Relaxed structures from a DFT study of the reaction N-H* + WF6 → N-WF5* + HF (first ligand exchange) on β-Si3N4(10-10) with 4.5 NH2 and 4.5 NH per nm²

They can include metastable forms, forms that only their symmetry keeps from distorting, and reference structures, such as a clean host or a free molecule. Many lattices were held, and may come from another functional. Learned potentials proposed many of the starting structures, and made any amorphous part.

A slab (6 F, 30 H, 54 N, 36 Si and 1 W atoms), relaxed in r2SCAN+rVV10 with the first 48 atoms held:
127
Lattice="11.5584 0 0 -1.5723 11.451 0 0 0 25" pbc="T T F"
H 10.957 0.417 6
H 8.768 2.325 6
H 6.58 4.234 6
H 4.391 6.142 6
H 2.203 8.051 6
H 0.014 9.96 6
H 4.838 0.961 7.159
H 2.649 2.869 7.159
H 0.461 4.778 7.159
H 9.831 6.686 7.159
H 7.642 8.595 7.159
H 5.454 10.504 7.159
Si 10.872 0.317 7.477
Si 8.683 2.225 7.477
Si 6.495 4.134 7.477
Si 4.306 6.042 7.477
Si 2.118 7.951 7.477
Si -0.071 9.859 7.477
N 5.232 0.477 7.955
N 9.247 0.663 7.975
N 3.044 2.386 7.955
N 7.058 2.571 7.975
N 0.855 4.294 7.955
N 4.87 4.48 7.975
N 10.225 6.203 7.955
N 2.681 6.388 7.975
N 8.037 8.111 7.955
N 0.493 8.297 7.975
N 5.848 10.02 7.955
N 9.863 10.205 7.975
N 0.355 1.511 8.179
N 9.725 3.42 8.179
N 7.536 5.328 8.179
N 5.348 7.237 8.179
N 3.159 9.145 8.179
N 0.971 11.054 8.179
Si 1.998 1.187 8.629
Si -0.191 3.095 8.629
Si 9.18 5.003 8.629
Si 6.991 6.912 8.629
Si 4.803 8.82 8.629
Si 2.614 10.729 8.629
Si 6.138 1.516 8.997
Si 3.95 3.425 8.997
Si 1.761 5.333 8.997
Si -0.427 7.242 8.997
Si 8.943 9.15 8.997
Si 6.754 11.059 8.997
N 7.257 0.603 9.948
N 5.062 2.508 9.945
N 2.873 4.409 9.94
N 0.684 6.318 9.938
N 10.056 8.233 9.944
N 7.871 10.148 9.946
N 2.125 1.272 10.363
N -0.064 3.192 10.354
N 9.293 5.09 10.351
N 7.11 6.999 10.356
N 4.922 8.907 10.363
N 2.738 10.811 10.364
Si 3.269 0.377 11.313
Si 1.081 2.305 11.302
Si 10.435 4.199 11.304
Si 8.24 6.088 11.312
Si 6.05 7.992 11.314
Si 3.864 9.901 11.324
Si 7.381 0.748 11.674
Si 5.201 2.667 11.67
Si 3.025 4.575 11.66
Si 0.828 6.467 11.661
Si 10.194 8.356 11.668
Si 7.993 10.28 11.667
N 6.838 2.329 12.132
N 4.661 4.251 12.133
N 2.475 6.156 12.092
N 0.289 8.061 12.098
N 9.646 9.957 12.121
N 9.029 0.414 12.161
N 4.169 1.448 12.298
N 1.991 3.362 12.279
N -0.218 5.268 12.267
N 9.141 7.171 12.285
N 6.957 9.078 12.297
N 4.773 10.985 12.301
N 0.18 1.265 12.38
N 9.542 3.166 12.378
N 7.358 5.062 12.393
N 5.169 6.98 12.405
N 2.979 8.886 12.43
N 0.799 10.792 12.409
Si -0.842 11.134 12.731
Si 10.092 1.601 12.827
Si 7.906 3.485 12.857
Si 5.729 5.4 12.879
Si 3.526 7.285 12.863
Si 1.328 9.189 12.859
H 4.456 1.059 13.187
H 2.111 3.106 13.249
H 7.216 8.7 13.2
H 5.06 10.591 13.189
H -0.266 5.194 13.274
H 9.276 6.942 13.263
N 3.401 6.916 14.525
N -1.071 10.974 14.539
N 10.104 1.379 14.564
N 7.853 3.17 14.552
N 5.701 5.117 14.577
N 1.19 9.055 14.594
F 0.455 6.57 14.69
F 10.335 8.26 14.714
H 11.223 0.142 14.785
H -1.288 9.994 14.781
H 9.16 1.415 14.944
H 6.926 3.343 14.935
H 2.508 6.581 14.859
H 10.609 2.132 15.028
H 4.818 5.396 14.995
H 8.512 3.705 15.109
H 6.457 5.554 15.094
H 1.93 9.583 15.052
H -0.268 11.242 15.103
H 3.845 7.487 15.231
W 0.268 7.99 15.995
F 10.553 6.817 16.74
F 1.464 6.783 16.805
F -0.849 9.275 16.819
F 1.448 9.064 17.02

A slab (6 F, 30 H, 54 N, 36 Si and 1 W atoms), relaxed in r2SCAN+rVV10 with the first 48 atoms held:
127
Lattice="11.5584 0 0 -1.5723 11.451 0 0 0 25" pbc="T T F"
H 10.957 0.417 6
H 8.768 2.325 6
H 6.58 4.234 6
H 4.391 6.142 6
H 2.203 8.051 6
H 0.014 9.96 6
H 4.838 0.961 7.159
H 2.649 2.869 7.159
H 0.461 4.778 7.159
H 9.831 6.686 7.159
H 7.642 8.595 7.159
H 5.454 10.504 7.159
Si 10.872 0.317 7.477
Si 8.683 2.225 7.477
Si 6.495 4.134 7.477
Si 4.306 6.042 7.477
Si 2.118 7.951 7.477
Si -0.071 9.859 7.477
N 5.232 0.477 7.955
N 9.247 0.663 7.975
N 3.044 2.386 7.955
N 7.058 2.571 7.975
N 0.855 4.294 7.955
N 4.87 4.48 7.975
N 10.225 6.203 7.955
N 2.681 6.388 7.975
N 8.037 8.111 7.955
N 0.493 8.297 7.975
N 5.848 10.02 7.955
N 9.863 10.205 7.975
N 0.355 1.511 8.179
N 9.725 3.42 8.179
N 7.536 5.328 8.179
N 5.348 7.237 8.179
N 3.159 9.145 8.179
N 0.971 11.054 8.179
Si 1.998 1.187 8.629
Si -0.191 3.095 8.629
Si 9.18 5.003 8.629
Si 6.991 6.912 8.629
Si 4.803 8.82 8.629
Si 2.614 10.729 8.629
Si 6.138 1.516 8.997
Si 3.95 3.425 8.997
Si 1.761 5.333 8.997
Si -0.427 7.242 8.997
Si 8.943 9.15 8.997
Si 6.754 11.059 8.997
N 2.875 4.412 9.941
N 0.684 6.319 9.936
N 10.057 8.234 9.944
N 7.874 10.149 9.95
N 7.258 0.6 9.951
N 5.061 2.504 9.951
N 2.121 1.274 10.358
N -0.061 3.2 10.354
N 9.298 5.102 10.351
N 7.109 7.005 10.355
N 4.92 8.915 10.36
N 2.732 10.814 10.359
Si 3.27 0.383 11.308
Si 1.084 2.311 11.297
Si 10.438 4.208 11.303
Si 8.241 6.097 11.311
Si 6.051 8.001 11.312
Si 3.868 9.913 11.32
Si 7.386 0.754 11.676
Si 5.201 2.665 11.678
Si 3.029 4.575 11.662
Si 0.833 6.468 11.655
Si 10.195 8.362 11.665
Si 7.996 10.286 11.672
N 6.843 2.336 12.135
N 4.662 4.252 12.142
N 2.477 6.159 12.094
N 0.292 8.06 12.093
N 9.65 9.959 12.138
N 9.036 0.422 12.164
N 4.159 1.454 12.296
N 1.987 3.368 12.286
N -0.21 5.273 12.271
N 9.151 7.173 12.283
N 6.967 9.079 12.284
N 4.777 10.994 12.284
N 0.18 1.271 12.369
N 9.543 3.177 12.375
N 7.358 5.072 12.391
N 5.166 6.989 12.4
N 2.981 8.898 12.428
N 0.793 10.795 12.391
Si -0.84 11.145 12.733
Si 10.096 1.613 12.822
Si 1.335 9.205 12.84
Si 7.907 3.495 12.857
Si 5.73 5.41 12.881
Si 3.526 7.297 12.857
H 2.163 3.057 13.231
H 4.23 1.202 13.276
H -0.206 5.137 13.273
H 9.21 6.984 13.276
H 7.072 8.816 13.255
H 4.772 10.823 13.28
N 3.382 6.945 14.524
N -1.04 11.048 14.549
N 10.118 1.416 14.564
N 7.853 3.186 14.553
N 5.704 5.149 14.581
N 1.091 9.003 14.552
H 11.257 0.235 14.779
H 2.499 6.551 14.816
H -1.279 10.096 14.843
H 9.176 1.437 14.95
H 6.924 3.339 14.938
F 0.499 6.433 14.931
H 10.612 2.186 15.014
H 4.833 5.467 14.998
F 10.12 8.309 15.013
H 8.505 3.727 15.113
H 6.476 5.572 15.085
H 1.691 10.459 15.128
H -0.212 11.349 15.071
H 3.72 7.586 15.228
F 1.856 11.397 15.298
W 0.283 8.078 15.875
F 1.778 7.728 16.925
F -0.149 9.548 16.944
F -0.767 6.954 17.022

A slab (6 F, 30 H, 54 N, 36 Si and 1 W atoms), relaxed in r2SCAN+rVV10 with the first 48 atoms held:
127
Lattice="11.5584 0 0 -1.5723 11.451 0 0 0 25" pbc="T T F"
H 10.957 0.417 6
H 8.768 2.325 6
H 6.58 4.234 6
H 4.391 6.142 6
H 2.203 8.051 6
H 0.014 9.96 6
H 4.838 0.961 7.159
H 2.649 2.869 7.159
H 0.461 4.778 7.159
H 9.831 6.686 7.159
H 7.642 8.595 7.159
H 5.454 10.504 7.159
Si 10.872 0.317 7.477
Si 8.683 2.225 7.477
Si 6.495 4.134 7.477
Si 4.306 6.042 7.477
Si 2.118 7.951 7.477
Si -0.071 9.859 7.477
N 5.232 0.477 7.955
N 9.247 0.663 7.975
N 3.044 2.386 7.955
N 7.058 2.571 7.975
N 0.855 4.294 7.955
N 4.87 4.48 7.975
N 10.225 6.203 7.955
N 2.681 6.388 7.975
N 8.037 8.111 7.955
N 0.493 8.297 7.975
N 5.848 10.02 7.955
N 9.863 10.205 7.975
N 0.355 1.511 8.179
N 9.725 3.42 8.179
N 7.536 5.328 8.179
N 5.348 7.237 8.179
N 3.159 9.145 8.179
N 0.971 11.054 8.179
Si 1.998 1.187 8.629
Si -0.191 3.095 8.629
Si 9.18 5.003 8.629
Si 6.991 6.912 8.629
Si 4.803 8.82 8.629
Si 2.614 10.729 8.629
Si 6.138 1.516 8.997
Si 3.95 3.425 8.997
Si 1.761 5.333 8.997
Si -0.427 7.242 8.997
Si 8.943 9.15 8.997
Si 6.754 11.059 8.997
N 7.257 0.603 9.948
N 5.062 2.507 9.944
N 2.873 4.408 9.939
N 0.686 6.319 9.937
N 10.056 8.233 9.943
N 7.871 10.148 9.946
N 2.125 1.274 10.363
N -0.065 3.193 10.355
N 9.292 5.092 10.352
N 7.108 7 10.357
N 4.92 8.907 10.363
N 2.736 10.812 10.364
Si 3.273 0.382 11.315
Si 1.085 2.311 11.302
Si 10.438 4.204 11.305
Si 8.243 6.093 11.312
Si 6.053 7.997 11.316
Si 3.867 9.905 11.325
Si 7.388 0.754 11.672
Si 5.208 2.674 11.665
Si 3.03 4.581 11.657
Si 0.833 6.473 11.659
Si 10.199 8.362 11.666
Si 7.999 10.286 11.665
N 6.846 2.338 12.127
N 4.667 4.259 12.122
N 2.482 6.163 12.087
N 0.296 8.068 12.096
N 9.653 9.964 12.117
N 9.036 0.422 12.159
N 4.175 1.457 12.291
N 1.995 3.37 12.276
N -0.211 5.273 12.266
N 9.149 7.175 12.282
N 6.965 9.083 12.291
N 4.78 10.992 12.294
N 0.186 1.273 12.385
N 9.547 3.174 12.384
N 7.363 5.071 12.402
N 5.175 6.988 12.415
N 2.985 8.894 12.439
N 0.805 10.801 12.418
Si -0.837 11.141 12.734
Si 10.097 1.607 12.83
Si 7.91 3.492 12.86
Si 5.731 5.403 12.88
Si 3.53 7.29 12.866
Si 1.332 9.194 12.863
H 4.392 1.128 13.222
H 7.173 8.743 13.221
H 5.001 10.649 13.219
H 2.051 3.162 13.262
H -0.296 5.232 13.273
H 9.255 6.968 13.268
N 3.394 6.913 14.526
N -1.076 10.974 14.54
N 10.105 1.385 14.567
N 7.854 3.171 14.555
N 5.687 5.097 14.574
N 1.187 9.055 14.599
F 0.442 6.571 14.692
F 10.327 8.264 14.712
H 11.218 0.142 14.785
H 2.495 6.582 14.85
H -1.297 9.992 14.775
H 9.159 1.425 14.943
H 6.926 3.347 14.934
H 10.612 2.136 15.032
H 4.794 5.362 14.981
H 8.512 3.705 15.114
H 6.425 5.544 15.106
H 1.923 9.586 15.06
H -0.278 11.235 15.114
H 3.834 7.478 15.24
W 0.257 7.994 15.997
F 10.539 6.825 16.743
F 1.453 6.785 16.804
F -0.861 9.286 16.813
F 1.433 9.065 17.028

A slab (6 F, 30 H, 54 N, 36 Si and 1 W atoms), relaxed in r2SCAN+rVV10 with the first 48 atoms held:
127
Lattice="11.5584 0 0 -1.5723 11.451 0 0 0 25" pbc="T T F"
H 10.957 0.417 6
H 8.768 2.325 6
H 6.58 4.234 6
H 4.391 6.142 6
H 2.203 8.051 6
H 0.014 9.96 6
H 4.838 0.961 7.159
H 2.649 2.869 7.159
H 0.461 4.778 7.159
H 9.831 6.686 7.159
H 7.642 8.595 7.159
H 5.454 10.504 7.159
Si 10.872 0.317 7.477
Si 8.683 2.225 7.477
Si 6.495 4.134 7.477
Si 4.306 6.042 7.477
Si 2.118 7.951 7.477
Si -0.071 9.859 7.477
N 5.232 0.477 7.955
N 9.247 0.663 7.975
N 3.044 2.386 7.955
N 7.058 2.571 7.975
N 0.855 4.294 7.955
N 4.87 4.48 7.975
N 10.225 6.203 7.955
N 2.681 6.388 7.975
N 8.037 8.111 7.955
N 0.493 8.297 7.975
N 5.848 10.02 7.955
N 9.863 10.205 7.975
N 0.355 1.511 8.179
N 9.725 3.42 8.179
N 7.536 5.328 8.179
N 5.348 7.237 8.179
N 3.159 9.145 8.179
N 0.971 11.054 8.179
Si 1.998 1.187 8.629
Si -0.191 3.095 8.629
Si 9.18 5.003 8.629
Si 6.991 6.912 8.629
Si 4.803 8.82 8.629
Si 2.614 10.729 8.629
Si 6.138 1.516 8.997
Si 3.95 3.425 8.997
Si 1.761 5.333 8.997
Si -0.427 7.242 8.997
Si 8.943 9.15 8.997
Si 6.754 11.059 8.997
N 7.252 0.593 9.941
N 0.688 6.325 9.944
N 10.061 8.233 9.95
N 5.062 2.509 9.952
N 2.882 4.423 9.952
N 7.874 10.137 9.954
N 4.924 8.914 10.341
N 2.729 10.834 10.342
N 2.112 1.279 10.358
N -0.081 3.18 10.361
N 9.297 5.096 10.362
N 7.104 7.005 10.357
Si 3.246 0.372 11.302
Si 1.044 2.269 11.314
Si 10.408 4.17 11.32
Si 8.229 6.087 11.315
Si 6.05 8.01 11.302
Si 3.868 9.924 11.273
Si 7.376 0.72 11.666
Si 5.19 2.63 11.683
Si 3.008 4.535 11.682
Si 0.805 6.442 11.665
Si 10.177 8.37 11.677
Si 7.991 10.269 11.687
N 9.011 0.398 12.146
N 6.83 2.297 12.134
N 0.261 8.026 12.143
N 4.647 4.21 12.182
N 2.444 6.114 12.157
N 9.635 9.948 12.174
N 4.138 1.431 12.312
N 1.963 3.332 12.308
N -0.217 5.23 12.291
N 9.149 7.156 12.277
N 2.934 8.857 12.262
N 6.951 9.061 12.3
N 4.76 10.973 12.268
N 0.151 1.243 12.392
N 9.515 3.148 12.409
N 7.333 5.062 12.393
N 5.129 6.975 12.357
N 0.77 10.778 12.357
Si 3.504 7.329 12.762
Si 1.339 9.216 12.758
Si 10.069 1.56 12.861
Si 7.864 3.476 12.855
Si 5.693 5.415 12.862
Si -0.854 11.121 12.861
H 2.321 2.877 13.14
H 4.395 1.016 13.203
H 0.045 4.848 13.189
H 8.994 7.119 13.275
H 6.61 9.154 13.25
H 4.704 10.779 13.263
N 9.985 1.232 14.547
N 7.557 3.279 14.535
N 3.282 7.288 14.548
N 1.327 8.966 14.541
N 5.475 5.453 14.579
F 4.762 9.197 14.586
F 2.979 10.723 14.587
N -0.782 10.887 14.575
H 2.482 6.72 14.815
H 0.89 8.082 14.791
H 9.082 1.012 14.941
H 7.224 2.385 14.865
H 4.079 6.753 14.93
H 0.667 9.664 14.923
H 5.665 4.567 15.035
H 6.05 6.154 15.043
H 9.874 10.957 15.032
H 1.421 0.077 15.051
H 10.504 1.814 15.192
H 8.127 3.729 15.237
W 3.205 9.185 15.781
F 2.1 7.895 16.67
F 4.416 8.093 16.737
F 1.937 10.212 16.736
F 4.281 10.444 16.667

A slab (6 F, 30 H, 54 N, 36 Si and 1 W atoms), relaxed in r2SCAN+rVV10 with the first 48 atoms held:
127
Lattice="11.5584 0 0 -1.5723 11.451 0 0 0 25" pbc="T T F"
H 10.957 0.417 6
H 8.768 2.325 6
H 6.58 4.234 6
H 4.391 6.142 6
H 2.203 8.051 6
H 0.014 9.96 6
H 4.838 0.961 7.159
H 2.649 2.869 7.159
H 0.461 4.778 7.159
H 9.831 6.686 7.159
H 7.642 8.595 7.159
H 5.454 10.504 7.159
Si 10.872 0.317 7.477
Si 8.683 2.225 7.477
Si 6.495 4.134 7.477
Si 4.306 6.042 7.477
Si 2.118 7.951 7.477
Si -0.071 9.859 7.477
N 5.232 0.477 7.955
N 9.247 0.663 7.975
N 3.044 2.386 7.955
N 7.058 2.571 7.975
N 0.855 4.294 7.955
N 4.87 4.48 7.975
N 10.225 6.203 7.955
N 2.681 6.388 7.975
N 8.037 8.111 7.955
N 0.493 8.297 7.975
N 5.848 10.02 7.955
N 9.863 10.205 7.975
N 0.355 1.511 8.179
N 9.725 3.42 8.179
N 7.536 5.328 8.179
N 5.348 7.237 8.179
N 3.159 9.145 8.179
N 0.971 11.054 8.179
Si 1.998 1.187 8.629
Si -0.191 3.095 8.629
Si 9.18 5.003 8.629
Si 6.991 6.912 8.629
Si 4.803 8.82 8.629
Si 2.614 10.729 8.629
Si 6.138 1.516 8.997
Si 3.95 3.425 8.997
Si 1.761 5.333 8.997
Si -0.427 7.242 8.997
Si 8.943 9.15 8.997
Si 6.754 11.059 8.997
N 7.255 0.601 9.948
N 2.875 4.422 9.948
N 0.689 6.325 9.946
N 5.064 2.508 9.952
N 10.058 8.232 9.95
N 7.873 10.136 9.953
N 4.928 8.912 10.341
N 2.732 10.831 10.343
N 2.116 1.276 10.358
N -0.076 3.176 10.36
N 9.297 5.087 10.359
N 7.112 7.01 10.353
Si 3.249 0.369 11.303
Si 1.044 2.262 11.312
Si 10.41 4.162 11.317
Si 8.227 6.082 11.308
Si 6.051 8.003 11.302
Si 3.875 9.924 11.274
Si 7.374 0.736 11.679
Si 5.194 2.626 11.683
Si 2.991 4.531 11.675
Si 0.8 6.439 11.668
Si 10.171 8.361 11.678
Si 7.984 10.264 11.685
N 9.008 0.392 12.149
N 0.257 8.022 12.143
N 6.832 2.317 12.172
N 4.622 4.202 12.155
N 2.439 6.111 12.173
N 9.629 9.938 12.175
N 4.138 1.428 12.317
N 1.953 3.326 12.313
N -0.22 5.226 12.29
N 9.148 7.143 12.278
N 2.942 8.85 12.261
N 6.945 9.059 12.297
N 4.756 10.982 12.269
N 0.158 1.229 12.391
N 9.527 3.127 12.395
N 7.312 5.056 12.36
N 5.135 6.958 12.355
N 0.772 10.769 12.354
Si 5.685 5.383 12.825
Si 3.513 7.323 12.765
Si 1.345 9.207 12.751
Si 10.075 1.545 12.852
Si 7.901 3.504 12.887
Si -0.854 11.105 12.855
H 2.352 2.844 13.111
H 4.42 0.993 13.19
H 0.023 4.853 13.198
H 9.1 7 13.277
H 6.638 9.121 13.261
H 4.707 10.786 13.264
N 9.959 1.246 14.538
N 5.48 5.251 14.535
N 1.339 8.933 14.529
N 7.933 3.481 14.601
N 3.362 7.309 14.562
F 4.754 9.284 14.613
F 2.923 10.747 14.567
N -0.78 10.844 14.567
H 0.938 8.028 14.768
H 9.191 0.735 14.944
H 5.026 4.426 14.901
H 2.626 6.687 14.891
H 4.221 6.883 14.93
H 0.649 9.604 14.909
H 8.637 2.863 14.983
H 9.888 10.784 15.043
H 1.392 0.029 15.085
H 7.072 3.38 15.118
H 6.235 5.537 15.146
H 10.607 1.597 15.226
W 3.184 9.233 15.782
F 2.111 7.913 16.667
F 1.862 10.226 16.704
F 4.193 10.537 16.677
F 4.414 8.192 16.768

A slab (6 F, 30 H, 54 N, 36 Si and 1 W atoms), relaxed in r2SCAN+rVV10 with the first 48 atoms held:
127
Lattice="11.5584 0 0 -1.5723 11.451 0 0 0 25" pbc="T T F"
H 10.956 0.417 6
H 8.768 2.326 6
H 6.58 4.234 6
H 4.391 6.142 6
H 2.203 8.051 6
H 0.014 9.96 6
H 4.838 0.961 7.159
H 2.649 2.87 7.159
H 0.461 4.778 7.159
H 9.831 6.686 7.159
H 7.642 8.595 7.159
H 5.454 10.504 7.159
Si 10.872 0.317 7.477
Si 8.683 2.225 7.477
Si 6.495 4.134 7.477
Si 4.306 6.042 7.477
Si 2.118 7.951 7.477
Si -0.071 9.859 7.477
N 5.232 0.477 7.956
N 9.247 0.663 7.975
N 3.044 2.386 7.956
N 7.058 2.571 7.975
N 0.855 4.294 7.956
N 4.87 4.48 7.975
N 10.225 6.203 7.956
N 2.681 6.388 7.975
N 8.037 8.111 7.956
N 0.493 8.297 7.975
N 5.848 10.02 7.956
N 9.863 10.205 7.975
N 0.355 1.511 8.179
N 9.725 3.42 8.179
N 7.536 5.328 8.179
N 5.348 7.237 8.179
N 3.159 9.145 8.179
N 0.971 11.054 8.179
Si 1.998 1.186 8.629
Si -0.19 3.095 8.629
Si 9.18 5.004 8.629
Si 6.991 6.912 8.629
Si 4.802 8.82 8.629
Si 2.614 10.729 8.629
Si 6.138 1.516 8.997
Si 3.95 3.425 8.997
Si 1.761 5.333 8.997
Si -0.427 7.242 8.997
Si 8.943 9.15 8.997
Si 6.754 11.059 8.997
N 7.25 0.599 9.944
N 5.062 2.509 9.945
N 2.875 4.415 9.941
N 0.684 6.322 9.941
N 10.06 8.239 9.951
N 7.873 10.144 9.951
N 2.127 1.27 10.359
N -0.062 3.186 10.352
N 9.3 5.085 10.352
N 7.114 6.995 10.354
N 4.921 8.903 10.363
N 2.74 10.808 10.362
Si 3.253 0.36 11.309
Si 1.062 2.278 11.302
Si 10.422 4.168 11.305
Si 8.235 6.073 11.305
Si 6.051 7.986 11.309
Si 3.862 9.898 11.318
Si 7.377 0.737 11.669
Si 5.19 2.648 11.671
Si 3.008 4.551 11.664
Si 0.812 6.443 11.665
Si 10.178 8.361 11.679
Si 7.993 10.276 11.68
N 9.012 0.404 12.139
N 6.823 2.313 12.137
N 4.641 4.227 12.141
N 2.453 6.129 12.12
N 0.269 8.028 12.128
N 9.634 9.943 12.181
N 4.153 1.429 12.307
N 1.973 3.34 12.291
N -0.232 5.243 12.277
N 9.129 7.158 12.285
N 6.946 9.068 12.304
N 4.762 10.975 12.31
N 0.161 1.241 12.355
N 9.532 3.135 12.372
N 7.347 5.042 12.376
N 5.16 6.957 12.378
N 2.967 8.864 12.412
N 0.783 10.762 12.374
Si 10.088 1.562 12.848
Si 3.525 7.269 12.84
Si 1.323 9.179 12.817
Si -0.853 11.131 12.826
Si 7.903 3.465 12.853
Si 5.721 5.379 12.859
H 4.534 0.975 13.129
H 5.129 10.532 13.144
H 2.271 2.944 13.174
H -0.077 4.968 13.237
H 9.32 6.853 13.23
H 7.259 8.651 13.172
N 10.03 1.274 14.546
N 3.44 6.985 14.521
N 7.849 3.184 14.553
N 5.689 5.111 14.563
N 1.134 9.098 14.626
N -0.794 11.011 14.563
F 0.587 6.487 14.784
F 10.371 8.142 14.753
H 0.472 9.916 14.789
H 9.107 1.476 14.924
H 2.574 6.677 14.93
H 1.18 0.39 14.99
H 6.942 3.413 14.952
H 4.798 5.379 14.972
H 9.858 10.876 14.999
H 10.706 1.792 15.098
H 8.564 3.662 15.092
H 6.427 5.579 15.078
H 2.022 9.305 15.079
H 3.973 7.538 15.177
W 0.061 7.737 16.097
F 1.837 7.829 16.719
F 0.037 9.41 16.915
F 9.99 7.653 17.006
F 0.203 6.174 17.107

A slab (5 F, 29 H, 54 N, 36 Si and 1 W atoms), relaxed in r2SCAN+rVV10 with the first 48 atoms held:
125
Lattice="11.5584 0 0 -1.5723 11.451 0 0 0 25" pbc="T T F"
H 10.957 0.417 6
H 8.768 2.325 6
H 6.58 4.234 6
H 4.391 6.142 6
H 2.203 8.051 6
H 0.014 9.96 6
H 4.838 0.961 7.159
H 2.649 2.869 7.159
H 0.461 4.778 7.159
H 9.831 6.686 7.159
H 7.642 8.595 7.159
H 5.454 10.504 7.159
Si 10.872 0.317 7.477
Si 8.683 2.225 7.477
Si 6.495 4.134 7.477
Si 4.306 6.042 7.477
Si 2.118 7.951 7.477
Si -0.071 9.859 7.477
N 5.232 0.477 7.955
N 9.247 0.663 7.975
N 3.044 2.386 7.955
N 7.058 2.571 7.975
N 0.855 4.294 7.955
N 4.87 4.48 7.975
N 10.225 6.203 7.955
N 2.681 6.388 7.975
N 8.037 8.111 7.955
N 0.493 8.297 7.975
N 5.848 10.02 7.955
N 9.863 10.205 7.975
N 0.355 1.511 8.179
N 9.725 3.42 8.179
N 7.536 5.328 8.179
N 5.348 7.237 8.179
N 3.159 9.145 8.179
N 0.971 11.054 8.179
Si 1.998 1.187 8.629
Si -0.191 3.095 8.629
Si 9.18 5.003 8.629
Si 6.991 6.912 8.629
Si 4.803 8.82 8.629
Si 2.614 10.729 8.629
Si 6.138 1.516 8.997
Si 3.95 3.425 8.997
Si 1.761 5.333 8.997
Si -0.427 7.242 8.997
Si 8.943 9.15 8.997
Si 6.754 11.059 8.997
N 7.259 0.603 9.95
N 5.063 2.508 9.945
N 2.874 4.41 9.938
N 0.683 6.316 9.933
N 10.054 8.231 9.94
N 7.872 10.149 9.948
N 2.126 1.272 10.363
N -0.06 3.196 10.357
N 9.297 5.096 10.353
N 7.107 7 10.357
N 4.918 8.908 10.363
N 2.735 10.811 10.364
Si 3.272 0.381 11.316
Si 1.085 2.308 11.302
Si 10.441 4.207 11.308
Si 8.242 6.094 11.314
Si 6.049 7.995 11.316
Si 3.866 9.905 11.326
Si 7.389 0.753 11.675
Si 5.207 2.672 11.669
Si 3.029 4.578 11.657
Si 0.834 6.473 11.651
Si 10.201 8.36 11.659
Si 7.998 10.283 11.669
N 6.846 2.336 12.132
N 4.665 4.256 12.128
N 2.48 6.16 12.086
N 0.299 8.069 12.073
N 9.653 9.958 12.122
N 9.037 0.419 12.166
N 4.171 1.456 12.298
N 1.996 3.365 12.282
N -0.207 5.276 12.27
N 9.151 7.176 12.282
N 6.962 9.081 12.291
N 4.777 10.993 12.293
N 0.186 1.267 12.383
N 9.548 3.174 12.383
N 7.361 5.071 12.399
N 5.167 6.987 12.412
N 2.984 8.896 12.44
N 0.805 10.802 12.421
Si -0.838 11.136 12.737
Si 10.1 1.608 12.83
Si 7.91 3.493 12.86
Si 5.729 5.405 12.881
Si 3.523 7.294 12.866
Si 1.335 9.2 12.866
H 4.428 1.091 13.206
H 2.188 3.049 13.223
H 7.15 8.754 13.23
H 4.975 10.663 13.228
H -0.224 5.171 13.277
H 9.223 6.986 13.274
N 3.364 6.926 14.527
N 1.04 8.943 14.544
N -1.083 10.97 14.545
N 10.121 1.402 14.571
N 7.853 3.179 14.556
N 5.685 5.122 14.579
H 11.241 0.181 14.792
H 2.468 6.546 14.802
H -1.375 10.008 14.772
H 6.925 3.348 14.937
H 9.179 1.438 14.957
H 10.628 2.162 15.023
H 4.805 5.436 14.983
F 0.461 6.377 14.958
F 10.07 8.267 14.987
H 8.509 3.719 15.113
H 6.442 5.556 15.096
H -0.269 11.166 15.124
H 3.681 7.574 15.237
W 0.243 8.052 15.867
F 1.737 7.712 16.926
F -0.217 9.543 16.914
F -0.827 6.95 17.034
